Simulation summary

According to r²SCAN+rVV10, Mg7InBi6 in R3 has a partial DOS of In 5s states at EF per eV and In atom of 0.024, a partial DOS of In 5p states at EF per eV and In atom of 0.059, a partial DOS of Bi 6s states at EF per eV and Bi atom of 0.004 and a partial DOS of Bi 6p states at EF per eV and Bi atom of 0.73.
At the r²SCAN level, HfTi2Rh5 in Pbam, no. 55 shows a partial DOS of Hf 5d states at EF per eV and Hf atom of 0.21, a partial DOS of Ti 3d states at EF per eV and Ti atom of 0.46 and a partial DOS of Rh 4d states at EF per eV and Rh atom of 0.38.